{"formula": "TiRhAu", "sg": "Cmcm, no. 63", "xc": "r2SCAN", "Ti–Rh nearest-neighbor distance [Å]": 2.52, "Au–Au nearest-neighbor distance [Å]": 2.77}
{"formula": "Sc2HfZr4Ti", "sg": "P4/mmm", "xc": "r²SCAN with spin–orbit coupling", "magnetocrystalline anisotropy K [MJ/m³]": 0.20, "magnetic anisotropy energy (MAE) [meV per magnetic atom]": 0.23}
{"formula": "Y3MgRh4", "sg": "R-3m, no. 166", "xc": "r2SCAN", "reflectance at a wavelength of 450 nm [%]": 36, "reflectance at a wavelength of 550 nm [%]": 49, "reflectance at a wavelength of 633 nm [%]": 58, "reflectance at a wavelength of 650 nm [%]": 59}
{"formula": "Ca3Ni4Ga2", "sg": "C2/m, no. 12", "xc": "r2SCAN", "avg. Bader charge (Ca) [e]": 1.33, "avg. Bader charge (Ni) [e]": -0.80, "avg. Bader charge (Ga) [e]": -0.38}